tetragonal (P42/nmc) ZrO2 with N on 6.25% of the anion sites and compensating vacancies on 3.12% of the O sites, stress-free, Zr32O58N4 cell by r²SCAN+rVV10 (remark: not checked against measurements) → Hill-averaged bulk modulus 197 GPa, isotropic aggregate shear modulus, (GV + GR)/2 73 GPa
Si(100)-(2×1) with two H atoms per dimer, one at each end, adsorbed product of the step Si-H* + AlEt3 → Si-AlEt2* + C2H6, adsorbed at an areal density of 0.85/nm² by r²SCAN on r²SCAN+rVV10 geometries (remark: the product may have lower forms) → adsorbate-induced vacuum level shift relative to the adsorbate-free surface -0.28 eV
α-aluminum(III) oxide, Rh_Al defect, energetically preferred configuration in each charge state by HSE06 (remark: the supercell may bias an open shell's anisotropy; not checked against measurements) → biaxial strain coefficient of the formation energy ((001) plane, tensile strain positive) in charge state +1, Fermi energy at the valence-band maximum -52 meV/%, first derivative of the defect formation energy with respect to tensile strain, [100] uniaxial stress, q = +1, Fermi level pinned at the top of the valence band -18 meV/%
tetragonal BaNb7O9 (P4/mmm), r2SCAN-optimized geometry by LAK + Boltzmann transport with a constant relaxation time (remark: the same calculation in r2SCAN missed its lab check on Hall coefficients for a constant mean free path; so anisotropic that a polycrystal's value can lie far from the mean) → ordinary Hall coefficient R0 at 295 K in a weak field parallel to a (negative for electron-like carriers) -1.48 ×10⁻¹⁰ m³/C, 295 K low-field ordinary Hall coefficient (B along c, electrons negative, holes positive) -2.85 ×10⁻¹⁰ m³/C, directionally averaged low-field Hall coefficient R0 at T = 295 K -1.93 ×10⁻¹⁰ m³/C
low-density amorphous structure of InGaZnO4 at 4.75 grams per cubic centimetre, O atom (bonded to 1 In and 2 Ga; 3.51 Å from the defect) at an O vacancy holding one H (charge +1; as H on metal; the missing O was bonded to 3 In; nearest metals In at 1.9 Å, In at 2.1 Å, In at 2.1 Å, Zn at 3.2 Å and Zn at 3.4 Å) by r2SCAN (remark: not checked against measurements; a learned potential made the glass; without the cell's charged background, about 0.2 eV higher per unit of positive charge; with the core hole its sign may differ) → initial-state ΔBE(O 1s) vs. the O mean in the defect-free film -0.09 eV, initial-state O 1s core-level binding energy shift relative to the same atom in the defect-free structure -0.04 eV
atomic Ti adsorbed on Al-terminated Al3Ti(110) by rev-vdW-DF2 → Bader net charge Q_ads 0.53 e, work function shift on adsorption at 1 adsorbate per 1.4 nm² -0.21 eV, highest unscaled harmonic adsorbate frequency ω_max 187 cm⁻¹
cubic scandium trialuminide (Pm-3m), gallium on a scandium site at an antiphase domain boundary lying on (111), displacement vector 1/2[1-10] by r²SCAN (VASP) (remark: not checked against measurements; the reference site may not be converged) → segregation energy at the site closest to the fault plane (negative = bound) -0.811 eV, change in the fault energy per 1% of sites (of the Sc sites, estimated for a dilute random solution) -11.2 mJ/m²
polar orthorhombic (Pca21) ZrO2 with Ni on 9.38% of the cation sites and compensating vacancies on 4.69% of the O sites, stress-free, one quasi-random Zr29Ni3O61 cell, uniform polarization reversal with oxygen crossing the cation planes, through Pbcm by PBEsol (remark: the same calculation in r2SCAN+rVV10 missed its lab check; real films switch at far lower fields) → forward intrinsic coercive field (maximum-slope estimate from the switching path) 15.0 MV/cm, homogeneous-switching coercive field from the path's steepest slope, backward 10.8 MV/cm
3C-SiC:Ge (F-43m, 1.56% of C sites, [Ge] = 7.6×10²⁰ cm⁻³), periodic dopants in charge state q = 0, undoped lattice parameters from r2SCAN, w/o SOC by LAK on r²SCAN geometries (remark: not checked against measurements) → change in CBM energy due to doping, with the host atom cores as reference -0.024 eV, spectral weight retained by the conduction band edge 99 %, Ge share of the CB edge 1.3 %
amorphous HfO2 with 6.7 OH per 100 Å² of surface, reaction O-H* + Hf(OtBu)4 → O-Hf(OtBu)3* + tBuOH (Hf(OtBu)4 = tetrakis(tert-butoxo)hafnium) at a full inhibitor layer of butanethiol (bound by BuSH + OH* → C4H9S* + H2O; 3.3 per nm²), less one molecule per cell,, 1.19 nm² of surface per supercell by ωB97M-V//r²SCAN+rVV10 (remark: not checked against measurements; one patch of a glass that a learned potential made; the separated products may be too high) → energy of the separated products relative to the separated reactants -0.93 eV
InGaZnO4 (R3m) containing 3.1×10²¹ cm⁻³ of Al_Zn defects (25% of Zn sites), crystalline, separate Ga and Zn layers, periodic dopants (q = 0), undoped r2SCAN cell, w/o SOC by r2SCAN (remark: the same calculation in HSE06 missed its lab check) → calculated energy gap change of the dopant-free host with an equal number of excess electrons in a homogeneous neutralizing background -0.003 eV, absorption-edge blueshift for the pristine host with as many added electrons and a uniform compensating background 1.999 eV, electron optical mass in the jellium-doped pure host at equal carrier density 0.656 m_0, intraband plasma frequency of the pure host at equal electron doping with a homogeneous neutralizing background 2.54 eV
pristine Ru(0001), surface Ru atom (bonded to 9 Ru, and to Cl of the adsorbate; level with the adsorbate-free surface's top heavy atom) beside intact adsorbed SiMe3Cl, adsorbed at an areal density of 0.99/nm² by r²SCAN+rVV10 (remark: at best metastable, as a reacted form is lower) → shortest Ru-Ru bond distance 2.60 Å, maximum bond distance r_max(Ru–Ru) 2.73 Å, length of the Ru-Cl bond to the adsorbed species 2.54 Å